[r2SCAN meta-GGA] amorphous 4:2:3 indium-gallium-zinc oxide, Zn atom (bonded to 4 O at 1.95 to 2.01 Å), sample 5, generated by quenching, no defect introduced (remark: such values missed their lab check; a learned potential made the glass): quadrupole coupling C_Q of ⁶⁷Zn = 28.9 MHz, field-gradient asymmetry η = 0.46
[HSE06 on r2SCAN geometries] indium zinc oxide (amorphous, 1 In per 3 Zn), Zn atom (bonded to 4 O and 1 H; to 4 O without the defect; 1.71 Å from the defect) at interstitial H (charge -1; as H on metal; nearest metals Zn at 1.7 Å, Zn at 1.7 Å, Zn at 2.5 Å, Zn at 2.7 Å and Zn at 2.8 Å) (remark: such values missed their lab check; a learned potential made the glass; usually not the lowest form at this charge): quadrupole coupling C_Q of ⁶⁷Zn = 17.9 MHz
[HSE06 on r2SCAN geometries] amorphous Ga-Zn oxide (Ga:Zn = 1:5), Zn atom (bonded to 4 O; 2.30 Å from the defect) at interstitial H (charge +1; as a hydroxyl; nearest metals Zn at 2.3 Å, Zn at 2.4 Å, Zn at 2.5 Å, Zn at 2.7 Å and Zn at 3.0 Å) (remark: such values missed their lab check; a learned potential made the glass): quadrupole coupling C_Q of ⁶⁷Zn = -28.8 MHz
[LAK on r2SCAN geometries] InGaZnO4 quenched into the amorphous state at 270 K ps⁻¹, Zn atom (bonded to 5 O at 2.02 to 2.21 Å), sample 3, generated by quenching, no defect introduced (remark: such values missed their lab check; a learned potential made the glass): quadrupole coupling C_Q of ⁶⁷Zn = 18.8 MHz
[r2SCAN meta-GGA] amorphous 2:1:1 indium-gallium-zinc oxide, Zn atom (bonded to 4 O and 1 H; to 5 O without the defect; 2.08 Å from the defect) at an O vacancy holding two H (charge +2; as one H on metal and a hydroxyl; the missing O was bonded to 2 Ga and 1 Zn; nearest metals Ga at 1.8 Å, Ga at 1.9 Å, Zn at 2.1 Å, Ga at 2.5 Å and Ga at 3.7 Å) (remark: such values missed their lab check; a learned potential made the glass): quadrupole coupling C_Q of ⁶⁷Zn = -39.8 MHz, field-gradient asymmetry η = 0.87
[LAK on r2SCAN geometries] amorphous In-Ga-Zn oxide (In:Ga:Zn = 2:1:3), Zn atom (bonded to 4 O and 1 H; to 4 O without the defect; 1.86 Å from the defect) at interstitial H (charge -1; as H on metal; nearest metals Zn at 1.6 Å, Zn at 1.9 Å, Zn at 2.1 Å, Zn at 2.3 Å and Zn at 3.0 Å) (remark: such values missed their lab check; a learned potential made the glass; usually not the lowest form at this charge): quadrupole coupling C_Q of ⁶⁷Zn = 16.0 MHz
[r2SCAN meta-GGA] amorphous 1:2:1 indium-gallium-zinc oxide, Zn atom (bonded to 5 O; 3.06 Å from the defect) at interstitial H (charge -1; as H on metal; nearest metals Zn at 1.7 Å, Ga at 1.9 Å, Ga at 2.5 Å, Ga at 2.8 Å and Zn at 3.1 Å) (remark: such values missed their lab check; a learned potential made the glass; usually not the lowest form at this charge; includes a lasting rearrangement of the glass): quadrupole coupling C_Q of ⁶⁷Zn = -18.6 MHz, field-gradient asymmetry η = 0.43
[LAK on r2SCAN geometries] amorphous 5:1:3 indium-gallium-zinc oxide, Zn atom (bonded to 4 O; 3.46 Å from the defect) at interstitial H (charge -1; as a hydroxyl; nearest metals Zn at 2.4 Å, In at 2.5 Å, In at 2.6 Å, In at 2.9 Å and In at 3.1 Å) (remark: such values missed their lab check; a learned potential made the glass; it may ionize in a larger cell; metals trap two of the electrons, and in HSE06 such forms are almost never as stable as charge +1; includes a lasting rearrangement of the glass): quadrupole coupling C_Q of ⁶⁷Zn = -15.8 MHz
[r2SCAN meta-GGA] amorphous 10:1:1 indium-gallium-zinc oxide, Zn atom (bonded to 5 O; 3.62 Å from the defect) at an O vacancy (charge 0; the missing O was bonded to 4 In; nearest metals In at 1.7 Å, In at 2.3 Å, In at 2.6 Å, In at 2.7 Å and Ga at 3.4 Å) (remark: such values missed their lab check; a learned potential made the glass; it may ionize in a larger cell): quadrupole coupling C_Q of ⁶⁷Zn = 15.8 MHz, field-gradient asymmetry η = 0.68
[r2SCAN meta-GGA] indium zinc oxide (amorphous, 1 In per 5 Zn), Zn atom (neighbours O at 1.96, 2.00 and 2.01 Å; H at 1.70 Å; nearest metal Zn at 2.87 Å; 1.7 Å from the defect) at an O vacancy holding one H (charge +1; as H on metal; the missing O was bonded to 1 In and 4 Zn; nearest metals Zn at 1.8 Å, Zn at 2.2 Å, In at 2.2 Å, Zn at 2.6 Å and Zn at 2.7 Å) (remark: such values missed their lab check; a learned potential made the glass): quadrupole coupling C_Q of ⁶⁷Zn = -14.4 MHz, field-gradient asymmetry η = 0.69
[r2SCAN meta-GGA] amorphous 5:1:6 indium-gallium-zinc oxide, Zn atom (bonded to 4 O; 3.64 Å from the defect) at an O vacancy (charge +2; the missing O was bonded to 2 In and 2 Zn; nearest metals In at 2.2 Å, Zn at 2.2 Å, Zn at 2.2 Å, In at 2.3 Å and Zn at 3.6 Å) (remark: such values missed their lab check; a learned potential made the glass; includes a lasting rearrangement of the glass): quadrupole coupling C_Q of ⁶⁷Zn = -13.1 MHz, field-gradient asymmetry η = 0.74
[r2SCAN meta-GGA] amorphous 1:1:4 indium-gallium-zinc oxide, Zn atom (bonded to 3 O and 1 H; to 4 O without the defect; 1.74 Å from the defect) at an O vacancy holding one H (charge +1; as H on metal; the missing O was bonded to 1 Ga and 2 Zn; nearest metals Zn at 1.9 Å, Ga at 1.9 Å, Zn at 2.3 Å, Zn at 3.5 Å and In at 3.6 Å) (remark: such values missed their lab check; a learned potential made the glass): quadrupole coupling C_Q of ⁶⁷Zn = 12.6 MHz, field-gradient asymmetry η = 0.15